RbHg2Cd2As3 [Pmmm] by HSE06 with spin-orbit coupling -> SOC-included electronic gap at the HSE06 level 0.06 eV, E$_{inv}$ (HSE06, negative for inverted bands) -0.15 eV